DFT results

When Mn_{Ni} in dinickel silicide (No. 62) (energetically preferred site among the inequivalent ones) is calculated with r2SCAN meta-GGA, the QTAIM atomic charge q(Mn) is 0.64 e, the magnetic moment on the Mn atom is 3.15 μB, the trace of the relaxation volume tensor is 3.8 Å^3, the shortest Mn-Si interatomic distance is 2.44 Å and the shortest Mn-Ni interatomic distance is 2.52 Å. We ran r2SCAN meta-GGA on manganese diffusion via vacancies in molybdenum monocarbide (No. 187) (substitutional on the Mo site, paired with V_Mo) and found that its Bader charge on Mn at the saddle point is 1.05 e, its magnetic moment of Mn at the transition state is 2.25 μB, its defect relaxation volume in the saddle-point configuration is -2.5 Å^3 and its closest Mn-C contact in the saddle-point configuration is 2.15 Å. When Mn_{N} in diniobium nitride (No. 162) (energetically preferred site among the inequivalent ones) is calculated with r2SCAN meta-GGA, the QTAIM atomic charge q(Mn) is -1.32 e, the magnetic moment on the Mn atom is 0 μB, the trace of the relaxation volume tensor is 12.5 Å^3 and the shortest Mn-Nb interatomic distance is 2.33 Å. When manganese diffusing interstitially in niobium diboride (No. 191) is calculated with r2SCAN meta-GGA, the Bader charge on Mn at the saddle point is -0.03 e, the magnetic moment of Mn at the transition state is 0 μB, the defect relaxation volume in the saddle-point configuration is 17.1 Å^3, the closest Mn-Nb contact in the saddle-point configuration is 1.93 Å and the closest Mn-B contact in the saddle-point configuration is 2.00 Å. When manganese diffusion via vacancies in N2 Ta1 Ti1 (No. 141) (ordered-alloy cell, substitutional defect at N as a complex with a N monovacancy) is calculated with r2SCAN meta-GGA, the QTAIM charge of Mn in the ground-state configuration is -0.75 e, the m_Mn, lowest-energy state is 0 μB, the relaxation volume in the lowest-energy state is 8.3 Å^3, the nearest manganese-titanium separation in the lowest-energy state is 2.13 Å, the nearest manganese-nitrogen separation in the lowest-energy state is 2.27 Å and the nearest manganese-tantalum separation in the lowest-energy state is 2.28 Å.